Calculations on As_O (4-fold site) in A-type Y₂O₃ (5.56% As) with DFT (PBEsol) yield a net spin moment of the cell of 1 μB and a largest spin moment on one atom of 0.371 μB.

Calculations on S_As (site 1 of 4) in Ga₂Al₂B₃As₇ (space group I4̄m2) (7.14% S) with TASK yield a net spin moment of the cell of 0.985 μB and a largest spin moment on one atom of 0.371 μB.